Relaxed structures from a DFT study of CoCl adsorbed on Co/Si-terminated CoSi(100) precovered with 3.4 N(CH3)2 per nm²

They can include metastable forms and reference structures, such as a clean host or a free molecule. Learned potentials proposed many of the starting structures, and made any amorphous part.

A slab (C8ClCo49H24N4Si48), relaxed in rev-vdW-DF2 with the first 48 atoms held:
134
Lattice="12.4992 0 0 -3.1248 9.3744 0 0 0 25" pbc="T T F"
Co 0 2.219 6
Co 6.25 2.219 6
Co 3.125 5.344 6
Co 9.374 5.344 6
Co 0 8.469 6
Co 6.25 8.469 6
Si 0.983 0 6.055
Si 7.232 0 6.055
Si 4.107 3.125 6.055
Si 10.357 3.125 6.055
Si 0.983 6.25 6.055
Si 7.232 6.25 6.055
Si 4.687 0.58 6.874
Si 10.937 0.58 6.874
Co 2.468 1.562 6.929
Co 8.718 1.562 6.929
Si 1.562 3.704 6.874
Si 7.812 3.704 6.874
Co -0.657 4.687 6.929
Co 5.593 4.687 6.929
Si -1.562 6.829 6.874
Si 4.687 6.829 6.874
Co 2.468 7.812 6.929
Co 8.718 7.812 6.929
Co 4.687 2.468 8.21
Co 10.937 2.468 8.21
Co 1.562 5.593 8.21
Co 7.812 5.593 8.21
Co -1.562 8.718 8.21
Co 4.687 8.718 8.21
Si 0.58 1.562 8.264
Si 6.829 1.562 8.264
Si 3.704 4.687 8.264
Si 9.954 4.687 8.264
Si 0.58 7.812 8.264
Si 6.829 7.812 8.264
Co 5.344 0 9.139
Co 11.594 0 9.139
Si 3.125 0.983 9.084
Si 9.374 0.983 9.084
Co 2.219 3.125 9.139
Co 8.469 3.125 9.139
Si 0 4.107 9.084
Si 6.25 4.107 9.084
Co -0.906 6.25 9.139
Co 5.344 6.25 9.139
Si 3.125 7.232 9.084
Si 9.374 7.232 9.084
Co 0.002 2.22 10.428
Co 6.268 2.209 10.413
Co 3.146 5.345 10.416
Co 9.394 5.355 10.41
Co 0.014 8.472 10.438
Co 6.267 8.465 10.412
Si 0.989 0.009 10.474
Si 4.114 3.115 10.497
Si 10.345 3.13 10.492
Si 0.991 6.243 10.485
Si 7.241 6.232 10.476
Si 4.114 9.363 10.493
Si 10.926 0.547 11.34
Si 4.716 0.579 11.32
Co 8.717 1.53 11.319
Co 2.491 1.551 11.339
Si 1.568 3.693 11.293
Si 7.821 3.669 11.329
Co 5.614 4.641 11.308
Co -0.68 4.694 11.324
Si -1.557 6.813 11.346
Si 4.701 6.803 11.295
Co 2.496 7.807 11.338
Co 8.742 7.799 11.315
Co 4.749 2.478 12.621
Co 10.917 2.452 12.598
Co 1.616 5.575 12.577
Co 7.867 5.584 12.568
Co 4.756 8.706 12.618
Co -1.559 8.772 12.607
Si 0.535 1.525 12.748
Si 0.534 7.837 12.687
Si 6.844 1.495 12.819
Si 3.726 4.641 12.83
Si 6.868 7.758 12.751
Si 10.014 4.665 12.942
Si 0.049 4.01 13.412
Co 5.358 6.169 13.391
Co 8.481 3.025 13.474
Co 2.138 3.088 13.479
Si 3.244 7.1 13.503
Si 9.463 7.172 13.479
Co 8.446 9.242 13.545
Co 2.169 9.289 13.528
Si 9.397 0.919 13.603
Si 3.201 0.964 13.572
Si 6.362 4.06 13.585
Co -0.816 6.133 13.634
Co 1.259 7.225 14.641
N 10.303 0.315 15.124
N 2.607 1.869 15.081
N 7.377 3.583 15.107
H 4.458 2.852 15.323
H 8.122 5.559 15.293
H 6.213 7.796 15.293
H 0.806 0.798 15.357
H 6.495 1.681 15.458
H 11.154 2.224 15.482
N -0.246 6.345 15.495
H -1.351 8.132 15.695
H 0.843 4.556 15.834
C 1.53 1.383 15.943
C 3.594 2.561 15.929
C 7.923 4.682 15.921
C 6.649 8.577 15.934
Cl 2.032 8.864 15.877
C 10.754 1.372 16.046
C 6.987 2.49 16.008
C -1.067 7.263 16.297
H 1.01 2.239 16.405
H 3.14 3.474 16.354
H 8.868 4.363 16.396
C 0.132 5.214 16.354
H 7.881 2.075 16.503
H 7.466 8.132 16.529
H -0.761 4.621 16.636
H -1.991 6.753 16.634
H 5.859 8.939 16.618
H 1.942 0.747 16.747
H 11.529 0.973 16.719
H 9.912 1.72 16.671
H 7.203 4.963 16.713
H 3.922 1.901 16.751
H 6.304 2.861 16.795
H -0.51 7.603 17.19
H 0.604 5.585 17.284

A slab (C8ClCo49H24N4Si48, net moment 0.6 μB), relaxed in rev-vdW-DF2 with the first 48 atoms held:
134
Lattice="12.4992 0 0 -3.1248 9.3744 0 0 0 25" pbc="T T F"
Co 0 2.219 6
Co 6.25 2.219 6
Co 3.125 5.344 6
Co 9.374 5.344 6
Co 0 8.469 6
Co 6.25 8.469 6
Si 0.983 0 6.055
Si 7.232 0 6.055
Si 4.107 3.125 6.055
Si 10.357 3.125 6.055
Si 0.983 6.25 6.055
Si 7.232 6.25 6.055
Si 4.687 0.58 6.874
Si 10.937 0.58 6.874
Co 2.468 1.562 6.929
Co 8.718 1.562 6.929
Si 1.562 3.704 6.874
Si 7.812 3.704 6.874
Co -0.657 4.687 6.929
Co 5.593 4.687 6.929
Si -1.562 6.829 6.874
Si 4.687 6.829 6.874
Co 2.468 7.812 6.929
Co 8.718 7.812 6.929
Co 4.687 2.468 8.21
Co 10.937 2.468 8.21
Co 1.562 5.593 8.21
Co 7.812 5.593 8.21
Co -1.562 8.718 8.21
Co 4.687 8.718 8.21
Si 0.58 1.562 8.264
Si 6.829 1.562 8.264
Si 3.704 4.687 8.264
Si 9.954 4.687 8.264
Si 0.58 7.812 8.264
Si 6.829 7.812 8.264
Co 5.344 0 9.139
Co 11.594 0 9.139
Si 3.125 0.983 9.084
Si 9.374 0.983 9.084
Co 2.219 3.125 9.139
Co 8.469 3.125 9.139
Si 0 4.107 9.084
Si 6.25 4.107 9.084
Co -0.906 6.25 9.139
Co 5.344 6.25 9.139
Si 3.125 7.232 9.084
Si 9.374 7.232 9.084
Co 0.009 2.231 10.423
Co 6.267 2.213 10.416
Co 3.147 5.34 10.419
Co 9.387 5.344 10.418
Co 0.013 8.474 10.43
Co 6.261 8.461 10.415
Si 0.988 0.009 10.467
Si 4.12 3.108 10.5
Si 10.349 3.142 10.491
Si 0.999 6.237 10.498
Si 7.229 6.23 10.486
Si 4.109 9.356 10.479
Si 4.72 0.574 11.329
Si 10.924 0.562 11.293
Co 8.721 1.531 11.315
Co 2.501 1.558 11.331
Si 1.58 3.714 11.305
Si 7.821 3.663 11.344
Co 5.621 4.64 11.322
Co -0.655 4.7 11.327
Si -1.563 6.809 11.333
Si 4.693 6.777 11.335
Co 2.474 7.803 11.33
Co 8.728 7.779 11.294
Co 4.745 2.461 12.646
Co 10.951 2.488 12.594
Co 1.674 5.615 12.639
Co 7.854 5.579 12.587
Co 4.707 8.675 12.572
Co -1.56 8.764 12.579
Si 0.565 1.557 12.703
Si 0.526 7.841 12.672
Si 6.845 1.471 12.816
Si 3.739 4.622 12.78
Si 6.849 7.759 12.83
Si 9.999 4.666 12.914
Si 0.077 4.042 13.421
Si 9.443 7.189 13.435
Co 8.452 9.314 13.389
Si 9.462 0.893 13.47
Co 8.493 2.987 13.496
Co 2.146 3.084 13.493
Co 5.396 6.097 13.474
Si 3.162 0.941 13.58
Si 6.359 4.024 13.64
Co -0.858 6.14 13.623
Co 2.165 9.278 13.551
Si 3.277 7.157 13.686
Co 1.149 7.251 14.652
N 2.471 1.782 15.096
N 7.411 3.515 15.125
N 4.393 6.657 15.128
H 0.591 0.782 15.221
H 8.128 5.5 15.329
H 5.285 8.57 15.321
H 3.283 4.899 15.448
H 6.542 1.605 15.456
H 4.323 2.704 15.54
N -0.337 6.35 15.496
H -1.45 8.131 15.68
C 1.298 1.335 15.861
H 0.763 4.571 15.857
C 7.985 4.599 15.94
C 5.078 7.681 15.931
Cl 1.917 8.865 15.919
C 7.051 2.399 16.013
C 3.895 5.608 16.02
C 3.43 2.343 16.064
H 0.773 2.209 16.281
H 8.962 4.284 16.347
C -1.179 7.261 16.284
H 6.036 7.283 16.309
C 0.034 5.221 16.36
H 7.963 1.974 16.467
H 4.736 5.061 16.482
H 2.957 3.179 16.602
H -0.857 4.617 16.62
H -2.108 6.747 16.6
H 1.612 0.681 16.692
H 3.723 1.576 16.8
H 6.386 2.749 16.825
H 7.312 4.839 16.784
H 3.273 6.049 16.822
H 4.445 7.978 16.785
H -0.643 7.599 17.191
H 0.481 5.593 17.303

A slab (C8ClCo49H24N4Si48), relaxed in rev-vdW-DF2 with the first 48 atoms held:
134
Lattice="12.4992 0 0 -3.1248 9.3744 0 0 0 25" pbc="T T F"
Co 0 2.219 6
Co 6.25 2.219 6
Co 3.125 5.344 6
Co 9.374 5.344 6
Co 0 8.469 6
Co 6.25 8.469 6
Si 0.983 0 6.055
Si 7.232 0 6.055
Si 4.107 3.125 6.055
Si 10.357 3.125 6.055
Si 0.983 6.25 6.055
Si 7.232 6.25 6.055
Si 4.687 0.58 6.874
Si 10.937 0.58 6.874
Co 2.468 1.562 6.929
Co 8.718 1.562 6.929
Si 1.562 3.704 6.874
Si 7.812 3.704 6.874
Co -0.657 4.687 6.929
Co 5.593 4.687 6.929
Si -1.562 6.829 6.874
Si 4.687 6.829 6.874
Co 2.468 7.812 6.929
Co 8.718 7.812 6.929
Co 4.687 2.468 8.21
Co 10.937 2.468 8.21
Co 1.562 5.593 8.21
Co 7.812 5.593 8.21
Co -1.562 8.718 8.21
Co 4.687 8.718 8.21
Si 0.58 1.562 8.264
Si 6.829 1.562 8.264
Si 3.704 4.687 8.264
Si 9.954 4.687 8.264
Si 0.58 7.812 8.264
Si 6.829 7.812 8.264
Co 5.344 0 9.139
Co 11.594 0 9.139
Si 3.125 0.983 9.084
Si 9.374 0.983 9.084
Co 2.219 3.125 9.139
Co 8.469 3.125 9.139
Si 0 4.107 9.084
Si 6.25 4.107 9.084
Co -0.906 6.25 9.139
Co 5.344 6.25 9.139
Si 3.125 7.232 9.084
Si 9.374 7.232 9.084
Co 0.013 2.226 10.408
Co 6.255 2.213 10.432
Co 3.152 5.345 10.417
Co 9.388 5.345 10.405
Co 0.022 8.471 10.428
Co 6.261 8.465 10.421
Si 0.99 0.001 10.46
Si 4.119 3.12 10.504
Si 10.341 3.133 10.491
Si 0.996 6.242 10.481
Si 7.228 6.228 10.497
Si 4.113 9.364 10.502
Si 10.934 0.544 11.289
Si 4.71 0.579 11.335
Co 2.493 1.55 11.322
Si 1.578 3.691 11.297
Si 7.826 3.664 11.32
Co -0.673 4.69 11.324
Si -1.555 6.796 11.332
Si 4.712 6.816 11.314
Co 2.492 7.809 11.335
Co 8.735 7.764 11.299
Co 8.726 1.514 11.36
Co 5.624 4.649 11.357
Co 4.699 2.48 12.649
Co 10.955 2.455 12.56
Co 1.625 5.579 12.575
Co 7.877 5.571 12.588
Co -1.548 8.746 12.562
Co 4.734 8.733 12.628
Si 0.568 1.553 12.69
Si 0.535 7.827 12.681
Si 6.801 1.514 12.812
Si 3.717 4.635 12.772
Si 6.857 7.796 12.854
Si 10.006 4.665 12.951
Si 0.072 4.01 13.411
Co 5.365 6.202 13.449
Si 9.473 7.181 13.439
Co 8.489 9.306 13.382
Co 2.151 3.068 13.505
Co 8.447 3.066 13.463
Si 3.256 7.121 13.511
Co 2.145 9.28 13.543
Si 3.143 0.92 13.575
Si 9.505 0.906 13.59
Co -0.82 6.117 13.634
Si 6.356 4.054 13.652
Co 1.254 7.194 14.626
N 2.426 1.71 15.101
N 8.965 1.845 15.095
N 5.877 5.121 15.132
H 0.484 0.817 15.166
H 10.894 2.685 15.328
H 7.937 5.598 15.333
H 7.092 0.899 15.366
H 3.843 4.65 15.486
N -0.244 6.328 15.493
H 4.346 2.425 15.626
H -1.346 8.116 15.671
C 1.22 1.3 15.833
H 0.857 4.549 15.849
C 10.031 2.402 15.943
C 7.015 5.615 15.929
Cl 2.003 8.779 15.911
C 7.883 1.364 15.96
C 4.723 5.01 16.031
C 3.395 2.171 16.109
H 0.747 2.188 16.287
H 6.823 6.652 16.256
C -1.066 7.255 16.285
C 0.165 5.225 16.373
H 4.487 6.006 16.443
H 7.453 2.207 16.53
H 9.655 3.3 16.463
H 1.48 0.595 16.64
H 2.99 3.054 16.628
H -1.991 6.748 16.624
H 8.261 0.61 16.676
H 10.35 1.66 16.701
H -0.716 4.646 16.711
H 7.153 4.978 16.824
H 3.572 1.376 16.852
H 4.946 4.326 16.872
H -0.511 7.606 17.175
H 0.673 5.628 17.27
